Calculated properties

With HSE06, we obtain for RbCd(SCN)3 (P21/c) a calculated energy band gap of 4.44 eV.